First-principles data

formula	symmetry	functional	result
LaPdO3	Pnma	anisotropic Eliashberg theory in r2SCAN	superconducting temperature by anisotropic Eliashberg theory in r2SCAN, with any correction for spin-orbit coupling 9.7 K
Lu4Zr3O12	P-1	r²SCAN	density 7.95 g/cm³; energy above competing phases -20 meV/atom; cohesive energy 7.39 eV/atom
TbCu6Al6	Immm	r²SCAN	bulk modulus 125 GPa
iron(III) antimonate	Cmmm	r2SCAN+U	shear modulus 103 GPa; Young's modulus 265 GPa
SbTeSe3	P-1	r2SCAN+rVV10	volume 28 Å³/atom
La2BeO4	Pnma	HSE06	lattice thermal conductivity along a at 300 K by the Boltzmann equation in HSE06 2.98 W/(m K); lattice thermal conductivity along b at 300 K by the Boltzmann equation in HSE06 5.66 W/(m K); lattice thermal conductivity along c at 300 K by the Boltzmann equation in HSE06 3.14 W/(m K); free path beyond which half of the heat is carried at 300 K by the Boltzmann equation in HSE06 49.4 nm; mean lattice thermal conductivity with one isotope of each element at 300 K by the Boltzmann equation in HSE06 3.93 W/(m K); share of the heat-carrying phonons' scattering that is by four-phonon collisions at 300 K by the Boltzmann equation in HSE06 6.0 %
CrCo3As4	Pm	r²SCAN	volume 14 Å³/atom
InGa7N8	Cm	r2SCAN+rVV10	bulk modulus 191 GPa